Calculated properties

In2BiSe (#164), (01-11) surface plane by r2SCAN+rVV10 => γ_surf 0.4 J m⁻²
6H-BaFeO3 (P63/mmc), (11-22) surface by r2SCAN => γ_surf 1.0 J m⁻²
TaCu2 (#191), (10-11) surface plane by r2SCAN => γ_surf 2.3 J m⁻²
BaSrSiO4 (P21/m), (001) surface by r2SCAN+rVV10 => γ_surf 0.8 J m⁻²
sulvanite-type Cu3VTe4 (P-43m), (100) surface by r2SCAN+rVV10 => γ_surf 0.6 J m⁻²
K2S2O7 (potassium pyrosulphate) (#15), (010) surface plane by r2SCAN => γ_surf 0.2 J m⁻²
MgZnSi2P4 (#82), (110) surface plane by r2SCAN => γ_surf 0.9 J m⁻²
FeCoSi (#62), (201) surface plane by r2SCAN (remark: perhaps lowered by a distortion) => γ_surf 1.9 J m⁻²
TiP2S6 (#43), (010) surface plane by r2SCAN+rVV10 => γ_surf 0.4 J m⁻²
AgZn2GaS4 (#31), (120) surface plane by r2SCAN => γ_surf 0.4 J m⁻²
scheelite-type silver pertechnetate, (123) surface plane by r2SCAN => γ_surf 0.3 J m⁻²
famatinite (Cu3SbS4), (112) surface plane by r2SCAN => γ_surf 0.3 J m⁻²
TlSeS (#15), (100) surface plane by r2SCAN+rVV10 => γ_surf 0.2 J m⁻²
PbZrF6 (Cmme), (201) surface by r2SCAN => γ_surf 0.4 J m⁻²
Ti2Ge3 (#64), (021) surface plane by r2SCAN => γ_surf 1.4 J m⁻²
Ca2BiMnO6 (#36), (110) surface plane by r2SCAN => γ_surf 0.7 J m⁻²
MgCdSe2 (#115), (113) surface plane by r2SCAN+rVV10 => γ_surf 0.7 J m⁻²
BaCaTe4 (#125), (100) surface plane by r2SCAN+rVV10 => γ_surf 0.5 J m⁻²
BaAg2In5 (Immm), (100) surface by r2SCAN => γ_surf 0.6 J m⁻²
Dy6Mn23 (#225), (111) surface plane by r2SCAN => γ_surf 1.6 J m⁻²
ScRhTe (F-43m), (331) surface by r2SCAN (remark: may be polar) => γ_surf 1.3 J m⁻²
Mn2CoAl2B2 (#65), (111) surface plane by r2SCAN => γ_surf 2.1 J m⁻²
Rb2Te2 (#189), (10-12) surface plane by r2SCAN+rVV10 => γ_surf 0.3 J m⁻²
Y3Cu (#62), (100) surface plane by r2SCAN => γ_surf 1.1 J m⁻²